Computed values

r2SCAN molecular dynamics predicts that the recoil ejection of Ga(OH2) from the surface of a-InGaZnO4 dosed with 12.0 HCl per nm², starting from the bare surface (recoil group: whole Ga(OH2), direction: outward normal, Ga-O bonds to surface: 4, depth of group's Ga below highest atom: 6.90 Å, cell: 1.16 nm², temperature: 0 K) (remark: not checked against measurements; may be off, as the trajectory didn't conserve energy well; a learned potential made the glass) has an outward kinetic energy left to the GaCl(OH)2 once it has escaped (estimated after a recoil of 20.41 eV) of 6.98 eV.